Computed values

BaPtGe3 (I4mm) was studied in MACE-MPA-0 (machine-learned potential), where its softest optical mode frequency at q = 0 (negative if unstable) equals 79.47 cm-1.
Mg2YFe2 (I4/mmm) was studied in PBEsol, where its average DOS within approximately ±0.2 eV of the Fermi level equals 0.639 states/eV per atom, its electron spin polarization in an energy window around EF equals -19.67 %, its Voigt–Reuss–Hill shear modulus equals 26.32 GPa, its Young's modulus E in the Hill approximation equals 69.83 GPa, its stiffness matrix element C11 equals 84.52 GPa and its stiffness matrix element C12 equals 71.92 GPa.
Within r²SCAN, PdNiSi (P4/nmm) (on the lattice of PdNiGe) is found to have an average DOS within approximately ±0.2 eV of the Fermi level of 0.148 states/eV per atom, a Drude plasma energy ħω_p averaged over directions of 3.480 eV, a Drude plasma frequency for light polarized in the basal plane of 3.572 eV, a ħω_p,c of 3.287 eV, a directionally averaged resistivity–mean free path product of 27.38 10⁻¹⁶ Ω m² and a resistivity–mean free path product in the basal plane of 25.65 10⁻¹⁶ Ω m².
gamma-TiAl (P4/mmm) (-3% uniaxial strain along [001]) was studied in BEEF-vdW, where its softest optical mode frequency at q = 0 (negative if unstable) equals 279.1 cm-1.